Compound & Space group & Theory & Remark & ω_max(Γ) [1/cm] \\
\hline
CsRbLi2Se2 & P4mm & PET-MAD-S 1.6 (machine-learned potential) & without LO-TO splitting & 342 \\